At the r²SCAN+rVV10 level, wurtzite-structure AlN containing 37.5 at.% magnesium and 12.5 at.% tungsten relative to total cations (zero stress, single Al24Mg18W6N48 SQS, lowest-energy unconstrained switching path found, 48 f.u. reversed) (remark: a structure has almost no gap, so the k-mesh may be too coarse) shows a computed electronic band gap (at the transition state) of 0.00 eV. At the HSE06 on r²SCAN+rVV10 geometries level, ZrO2 in the polar orthorhombic Pca2_1 structure with N substituted on 1.56% and Cl on 1.56% of the anion sites (fully relaxed Zr32O62NCl supercell) (remark: not checked against measurements) shows a computed electronic band gap (counting any defect levels) of 5.12 eV. At the DFT-PBEsol level, Be-Si codoped zincblende GaN with 8.33% and 8.33% of the cations replaced, respectively (σ = 0, single SQS configuration, Ga40Be4Si4N48) (remark: the same calculation in HSE06 missed its lab check) shows a computed electronic band gap (counting any defect levels) of 2.02 eV. At the HSE06 on r²SCAN+rVV10 geometries level, layered hexagonal (held flat) AlN with Zn on 12.5% of the cation sites and Sn on 12.5% of the cation sites (stress-free, one quasi-random Al36Zn6Sn6N48 cell) (remark: this method missed its lab check) shows a computed electronic band gap (counting any defect levels) of 2.29 eV. According to DFT (r2SCAN), orthorhombic antipolar Hf0.5Zr0.5O2 (space group No. 61, Pbca) containing gadolinium on 12.5% of its cation sites and charge-balancing oxygen vacancies on 3.12% of its O sites (epitaxially strained to the (111) plane of the polar phase at +2% biaxial strain, in its own lowest-energy orientation, single Hf14Zr14Gd4O62 SQS) (remark: not checked against measurements; 4f levels left out) has a computed electronic band gap (counting any defect levels) of 4.30 eV. At the HSE06 on r²SCAN+rVV10 geometries level, a bilayer of WSiGeN4 (N-Si-N-W-N-Ge-N from the bottom) on WSi2N4 in AbBcBbA BaAcAaB stacking (atomic planes listed from the bottom, A/B/C for anions, layers strained to share one in-plane unit cell) (remark: not checked against measurements) shows a computed electronic band gap of 2.42 eV. At the HSE06 on r²SCAN+rVV10 geometries level, polar orthorhombic (Pca21) Hf0.5Zr0.5O2 with Ca on 6.25% of the cation sites and compensating vacancies on 3.12% of the O sites ((111) film at -2% biaxial strain, one quasi-random Hf15Zr15Ca2O62 cell, uniform polarization reversal with the polar and spacer layers swapping roles) shows a computed electronic band gap (at the transition state) of 5.18 eV. According to r²SCAN+rVV10, perovskite SrTiO3:Ca,Zr (6 Ca_Sr + 6 Zr_Ti per 8 f.u.) (one SQS realization, zero-stress geometry, s.g. P1) (remark: not checked against measurements) has a computed electronic band gap of 3.66 eV.